Computed values

crystal & method & remark & result \\
\hline
cubic hafnium nitride (100) on a tetragonal barium triselenide (001) substrate & r2SCAN+rVV10 & - & shortest interatomic distance across the interface 2.54 angstrom; interface dipole barrier -3.07 eV \\
PtSeTe/PtSeS van der Waals heterostructure & r2SCAN+rVV10 with HSE06 band edges & this method failed a lab check: barrier for holes & hole barrier from PtSeS into PtSeTe -1.535 eV \\
magnesium oxide (110) covered by AgMg(110) & r2SCAN+rVV10 with HSE06 band edges & - & Schottky barrier to the conduction band 2.72 eV \\
a-Zr0.7La0.3O1.85 on silicon & r2SCAN & a learned potential made the glass; this method failed its lab check & density ρ of the insulating film 5.411 g/cc; insulator ε_∞ 4.270 \\
tetragonal zirconia-type zirconia(001) covered by platinum(001) & r2SCAN+rVV10 with HSE06 band edges & - & Schottky barrier to the conduction band 2.00 eV \\
SrTiO3/CaSnO3 on CaSnO3(001) & a dielectric-dependent hybrid + spin-orbit coupling & this method failed a lab check: barrier for electrons & electron barrier from SrTiO3 into CaSnO3 0.526 eV \\
tetragonal copper cadmium tin sulfide (001) contacted by tetragonal iron platinum (001) & r2SCAN+rVV10 with HSE06 band edges & this method failed a lab check: a barrier's change between two metals on one substrate & Schottky barrier to the conduction band 0.28 eV; Schottky barrier to the valence band 0.79 eV \\
gallium(010)–MoSSe monolayer (Se side down) interface & r2SCAN+rVV10 with HSE06 band edges & this method failed a lab check: a barrier's change between two contacts, against spectra & Schottky barrier to the conduction band 0.945 eV; Schottky barrier to the valence band 1.002 eV \\